Calculated properties

crystal; case; method; remark; average ECN of Al; ⟨d_bond⟩ of Al [Å]; average atoms-in-molecules (AIM) charge on aluminum [e]; shortest interatomic distance d(Al–Al) [Å]; minimum Al–oxygen vacancy separation [Å]; avg. bond-vector change (far from dopants) [Å]
unsupported (110) slab of rutile GeO₂ (space group P42/mnm) containing 6 cation layers; 2×1 cell, bare, 2 Al and 1 V_O per 36 Å² cell with Al substituted for Ge, dopants in the outermost cation layer; r2SCAN+rVV10; not checked against measurements; 4.95; 1.880; 2.51; 3.37; 2.03; 0.00
a free-standing (111) film of 6 cation layers cut from polar orthorhombic (Pca21) ZrO2; polar axis c, 1×2 cell, with 2 × (OH⁻ added on the positive face and H⁺ added on the negative face), doped with 2 Al for Zr and 1 O vacancy per 92 Å² cell, dopants in the outermost cation layer at the polarization's negative face; r2SCAN+rVV10; "not checked against measurements; includes a lasting rearrangement of the host"; 4.4; 1.836; 2.49; 3.07; 2.54; 0.00